compound, space group, case, functional, length of the defect's H-O bond [Å], "H···A distance (A = nearest acceptor faced by the defect H, here O) [Å]"
cubic Y2O3, Ia-3, "Ca on Y's site next to interstitial H, charge 0, C1 symmetry", PBEsol at r²SCAN's lattice, 1.002, 1.924